| Compound | Theory | Calculated energy gap [eV] | observed |
|---|---|---|---|
| indium antimonide-I | TASK | 0.36 | band gap = 0.17 eV (ZnS type, 298 K) |